r²SCAN+U gives Ba3Nb2MoO9 (P-3m1) a ⟨ω$_{ph}$⟩ of 301 cm⁻¹, a θ$_{D}$ (from mean phonon frequency) of 578 K, a maximum phonon gap width Δω$_{max}$ of 48 cm⁻¹, a vibrational zero-point energy of 56.0 meV/atom and a heat capacity per unit mass at constant volume and 298 K of 0.366 J g⁻¹ K⁻¹.